DFT-PBEsol predicts that the (110) surface of YVO4 [I41/amd] (10.0 Å film) has an electron affinity of 4.83 eV. DFT-PBE predicts that a neutral carbon-site vacancy (site 7 of 8) in SiC4 [R3m] (40-atom cell, Si-rich growth conditions) (remark: doubtful) has an E_form of 2.14 eV. HSE06@PBE predicts that orthorhombic barium chloride(010) surface [Pnma] (4.7 Å thick film) has a calculated lowest direct band-gap energy E_dir of 7.149 eV. r2SCAN+SOC gives anti-CdI2-type silver subfluoride a density of electronic states g(E) within roughly 0.2 eV on either side of the Fermi level of 0.116 states/eV per atom. DFT-PBEsol gives WTeMo2O12 [P4] (remark: doubtful) a reciprocal of the direction-averaged inverse hole effective mass of 1.818 m0. DFT (LDA) predicts that Pt2SSe2Te [Pm] (remark: doubtful: it includes the strain energy of another functional's geometry) has a formation enthalpy of -0.42 eV per atom. DFT-PBE gives N substituting for C in Ti2C [I41/amd] (1 in 8) a density of electronic states g(E) within roughly 0.4 eV on either side of the Fermi level of 0.530 states/eV per atom. WC predicts that a neutral phosphorus-site vacancy in Ga3PAs2 [P3m1] (supercell of 24 atoms) (remark: doubtful) has a net spin magnetisation per cell of 0.186 μB and a largest single-site spin moment (m_max) of 0.011 μB. optB86b-vdW gives Al3TaTi2(110) surface [Pmmm] (6.9 Å thick film) a work function Φ of 4.56 eV. HSE06@PBE gives GaInO3(0001) surface [R-3] (9.4 Å thick film) a calculated band gap of 3.44 eV. In experiments on bulk GaInO3 (β-Ga2O3 type, C2/m), the band gap is 3.3 eV (approximate). PET-OMat-S (machine-learned potential) gives ordered Ta0.5Nb0.5As [Cm] an arithmetic mean of the Voigt and Reuss shear moduli of 89.90 GPa, an aggregate Young's modulus Y (VRH) of 228.9 GPa, a highest Γ-point phonon frequency of the simulation cell of 274.5 cm-1, a Hill-averaged Poisson ratio of 0.273, an isotropic aggregate V_P of 5.393 km/s and a polycrystalline transverse sound velocity of 3.012 km/s. DFT-PBEsol predicts that Pb4Pt [Ccce] has a lattice constant a of 6.676 angstrom, a b of 12.12 angstrom, a lattice constant c of 6.671 angstrom, a calculated density of 12.60 g cm⁻³, an average nearest-neighbour interatomic distance of 2.881 angstrom and a Pt–neighbour distance averaged over the 8 closest atoms of 2.891 angstrom. PET-OMat-S (machine-learned potential) predicts that a sheet of Cr3CoS4Br4 has a formation enthalpy of -0.73 eV per atom. DFT-PBEsol predicts that iron(111) surface [Fm-3m] (11.8 Å thick film) (remark: doubtful) has a specific surface energy of 3.13 J/m². Experimentally, Fe (bcc, Im-3m) has a mean surface energy of 2.1 J/m². DFT-PBE gives gallium antimonide-I(110) surface (4.4 Å thick film) an electron affinity of 3.90 eV. When it is measured, the electron affinity is 4.06 eV (single crystal, (110) face, photoelectric threshold minus gap). revPBE predicts that GaScIn2O6 [R3] (remark: doubtful: it includes the strain energy of another functional's geometry) has an enthalpy of mixing ΔH_mix from the R3c end members InScO3 and InGaO3 of 2.112 meV per atom.